| compound | symmetry | theory | mean distance from the V site to its 14 nearest neighbours [Å] |
|---|---|---|---|
| HfV4 | C2/m | DFT-PBEsol | 2.837 |